First-principles data

With DFT-r2SCAN, we obtain for Na2SrCdF6 in P21/c, monoclinic a volume per atom of 15.1 A^3/atom.
With DFT-r2SCAN, we obtain for Ta2NiB3 in Fmmm, orthorhombic a volume per atom of 10.2 A^3/atom.